According to PET-OMAD-S (machine-learned potential), KLaTi₂O₆ [No. 225] has an atomic volume of 11.8 Å3/atom.
According to DFT (PBEsol), ordered PtNiGe₀.₇₅Si₁.₂₅ [No. 6] has a unit-cell edge length a of 5.396 angstrom, a b-axis lattice constant of 3.499 angstrom, a length of lattice vector c of 11.77 angstrom, a calculated density of 10.27 g cm⁻³, an average nearest-neighbor distance ⟨dNN⟩ of 2.348 angstrom and a cell angle beta (conventional cell) of 90.51 °.
According to DFT (PBE), B2 NiZn has a DOS within ~0.2 eV of EF of 0.604 states/eV per atom, a mean Fermi speed of 4.715 10⁵ m/s, an elastic stiffness c11 of 138.7 GPa, an elastic stiffness c12 of 150.8 GPa and an elastic stiffness c44 of 105.7 GPa.
When unstrained HfO2 (phase not stated) is measured, the static permittivity is 25 (bulk value). At the DFT (PBEsol) level, anatase HfO2 [I41/amd] (+2.4% shear strain between [110] and [001]) shows a static dielectric constant ε0 of 12.8.
According to DFT (PBEsol), CoNiCu [Imm2] (-1.5% biaxial strain in the (100) plane) has a DOS within ~0.2 eV of EF of 1.192 states/eV per atom, a mean Fermi speed of 2.318 10⁵ m/s, a spin polarization near EF of -73.20 %, a maximum local spin moment of 1.609 Bohr magnetons, an energy difference ΔE with respect to the unstrained lattice of 6.141 meV per atom and an average in-plane normal stress (+ tensile, − compressive) of -6.000 GPa.
At the MS2 level, a freestanding sheet of VS₂ shows a magnetic moment of 0.33 μ_B/atom.
According to DFT (PBEsol), a sheet of LaBr2 (+2% biaxial strain in its plane) has an electron work function of 3.99 eV.
According to DFT (LDA), ZrW2MoS8 [P-6m2] (remark: doubtful) has a DOS within ~0.4 eV of EF of 0.121 states/eV per atom.